Calculated properties

Crystal & Symmetry & System & Theory & First-shell P bond distance (max.) [Å] & Strain perpendicular to the (010) plane [%] \\
\hline
monoclinic ordered InP0.875As0.125 & #8 & -2% equibiaxial strain in (010) & DFT (r2SCAN) & 2.555 & 1.480 \\